| formula | symmetry | functional | result |
|---|---|---|---|
| ScCrN₂ | R3̄m | r2SCAN | mean phonon frequency ⟨ω⟩ for Sc atoms 299 cm^-1; mean phonon frequency ⟨ω⟩ for Cr atoms 271 cm^-1; mean phonon frequency ⟨ω⟩ for N atoms 537 cm^-1 |
| SrLa₂Se₄ | I4̄2d | r²SCAN+rVV10 | mean phonon frequency ⟨ω⟩ for Sr atoms 118 cm^-1; mean phonon frequency ⟨ω⟩ for La atoms 105 cm^-1; mean phonon frequency ⟨ω⟩ for Se atoms 131 cm^-1 |
| chalcopyrite CuInS₂ | - | r2SCAN | mean phonon frequency ⟨ω⟩ for Cu atoms 109 cm^-1; mean phonon frequency ⟨ω⟩ for In atoms 123 cm^-1; mean phonon frequency ⟨ω⟩ for S atoms 263 cm^-1 |
| GeAs2Te4 | Pnma | r²SCAN+rVV10 | mean phonon frequency ⟨ω⟩ for Ge atoms 111 cm^-1; mean phonon frequency ⟨ω⟩ for As atoms 125 cm^-1; mean phonon frequency ⟨ω⟩ for Te atoms 94 cm^-1 |